Calculated properties

formula & symmetry & functional & result \\
\hline
VSiO$_{4}$ & I4$_{1}$md & r²SCAN+U & volume 8.8 Å³ per atom \\
CuPdF$_{6}$ (copper palladium fluoride) & C2 & DFT-HSE06 & calculated band gap 2.53 eV \\